Computed values

Formula  System  Functional  Remark  Result
clean TiN(100) surface  reaction Mo(cht)(CO)3 → C10H7MoO3* + H* (by C-H scission, on the surface's metal atoms; Mo(cht)(CO)3 = tricarbonyl(cycloheptatriene)molybdenum) at a full inhibitor layer of acetylacetone (enol) (bound by Hacac → C5H7O2* + ½ H2; 3.4 per nm²), less one molecule per cell,, 1.78 nm² periodic slab, gas held at 10 Pa  transition-state theory on rev-vdW-DF2//r2SCAN+rVV10  not checked against measurements; a product has no bond to the surface, and might desorb; an unconfirmed saddle; assumes that the H is carried off; with estimated vibrations  log10 of the net rate per site in s⁻¹, ignoring competing reactions (150 °C) -24.7; log10 of the net rate per site in s⁻¹, ignoring competing reactions (250 °C) -20.6; log10 of the net rate per site in s⁻¹, ignoring competing reactions (350 °C) -17.8
amorphous HfO2 with 6.7 OH/nm²  reaction [C7H17NO2Si]H* + Hf(NMe2)4 → [C7H17NO2Si]Hf(NMe2)3* + HNMe2 (Hf(NMe2)4 = tetrakis(dimethylamido)hafnium) at a full inhibitor layer of (3-aminopropyl)triethoxysilane (bound by APTES + H* → SiC7H18NO2* + C2H6O; 1.7 per nm²), less one molecule per cell,, 1.19 nm² periodic slab, gas held at 10 Pa  transition-state theory on optB88-vdW//r2SCAN+rVV10  not checked against measurements; one patch of a glass that a learned potential made; the reference layer relaxed to a lower form; with estimated vibrations  log10 of the net rate per site in s⁻¹, ignoring competing reactions (150 °C) -7.1; log10 of the net rate per site in s⁻¹, ignoring competing reactions (250 °C) -6.0; log10 of the net rate per site in s⁻¹, ignoring competing reactions (350 °C) -5.9
dried a-SiO2 with strained, exposed Si sites and 1.4 free OH/nm²  reaction O-H* + Hf(MeCp)2Me(OMe) → O-Hf(MeCp)2Me* + MeOH (Hf(MeCp)2Me(OMe) = methoxo(methyl)bis(methylcyclopentadienyl)hafnium), 1.45 nm² periodic slab, gas held at 10 Pa  transition-state theory on r2SCAN+rVV10  this method missed its lab check on sticking probabilities; one patch of a glass that a learned potential made; the slab has a lower form; with estimated vibrations  log10 of the net rate per site in s⁻¹, ignoring competing reactions (150 °C) -4.2; log10 of the net rate per site in s⁻¹, ignoring competing reactions (250 °C) -0.9; log10 of the net rate per site in s⁻¹, ignoring competing reactions (350 °C) -0.4; log10 of the net rate per site in s⁻¹, ignoring competing reactions (450 °C) -1.0
clean Ru(10-10) surface  reaction [C6H5N]H* + Ru(EtCp)2 → [C6H5N]Ru(EtCp)* + EtCpH (Ru(EtCp)2 = bis(ethylcyclopentadienyl)ruthenium) at a full inhibitor layer of aniline (bound by aniline → C6H6N* + ½ H2; 3.3 per nm²), 0.92 nm² periodic slab, gas held at 10 Pa  transition-state theory on r2SCAN+rVV10  not checked against measurements; a spectator ligand has slipped on or left its metal; an unconfirmed saddle; crowded by its periodic images; r2SCAN+rVV10's magnetism here may be an artefact; the separated products may be too high; with estimated vibrations  log10 of the net rate per site in s⁻¹, ignoring competing reactions (150 °C) -26.7; log10 of the net rate per site in s⁻¹, ignoring competing reactions (250 °C) -21.8; log10 of the net rate per site in s⁻¹, ignoring competing reactions (350 °C) -18.4
bare Cu(111)  reaction HfCl4 → HfCl3* + Cl* at a full inhibitor layer of thiophene (bound by thiophene → C4H3S* + ½ H2; 4.7 per nm²), 1.48 nm² cell, gas at 10 Pa  transition-state theory on optB88-vdW//r2SCAN+rVV10  not checked against measurements; the inhibitors move aside, over an unknown barrier; the product can fall back, so it assumes a further step that takes 1 s; with estimated vibrations  log10 of the net rate per site in s⁻¹, ignoring competing reactions (150 °C) -22.4; log10 of the net rate per site in s⁻¹, ignoring competing reactions (250 °C) -20.4; log10 of the net rate per site in s⁻¹, ignoring competing reactions (350 °C) -19.1
clean W(110) surface  reaction Hf(NMe2)4 → C8H23HfN4* + H* (by C-H scission; Hf(NMe2)4 = tetrakis(dimethylamido)hafnium) at a full inhibitor layer of acetone (bound by acetone → C3H5O* + ½ H2; 4.7 per nm²), 1.48 nm² periodic slab, gas held at 10 Pa  transition-state theory on r2SCAN+rVV10  not checked against measurements; a product has no bond to the surface, and might desorb; an unconfirmed saddle; assumes that the H is carried off; with estimated vibrations  log10 of the net rate per site in s⁻¹, ignoring competing reactions (150 °C) -18.7; log10 of the net rate per site in s⁻¹, ignoring competing reactions (250 °C) -16.4; log10 of the net rate per site in s⁻¹, ignoring competing reactions (350 °C) -14.9